Simulation summary

1. Al3UMo4O20 (P-1): r2SCAN+U formation energy per atom -2.4 eV per atom
2. Cs3BiS4 (Pnma): DFT-r2SCAN magnetic moment 0.0 μB/atom
3. Ta3Ge (P4_2/n): r2SCAN+rVV10 volumetric mass density 14.94 g/cm^3, E_hull (compound itself excluded from the hull) -40 meV/atom, cohesive energy 7.61 eV per atom, DOS at the Fermi level 0.47 per eV per atom; vs experiment: Ta3Ge (Fe3P type, I-4): density = 14.83 g/cm³ (X-ray density, X-ray powder diffraction)
4. CeZr2N4 (Pnma): DFT-r2SCAN average volume per atom 13 Å^3/atom
5. Pb3Bi24ThTe24S4 (R3m): DFT-r2SCAN average volume per atom 35 Å^3/atom
6. spinel Co3S4: DFT-r2SCAN G 65 GPa, tensile modulus 162 GPa
7. Ir4Zn2GaSi (R-3m): DFT-r2SCAN average volume per atom 13 Å^3/atom
8. TiNiPt2 (P4/mmm), neutral Ni monovacancy (VNi): DFT-r2SCAN change in total cell magnetization due to one vacancy 0.00 μB